Simulation summary

| crystal | symmetry | theory | mean atomic volume [Å³/atom] |
|---|---|---|---|
| La2Ni2Ga | Cmmm | r²SCAN+SOC | 21.5 |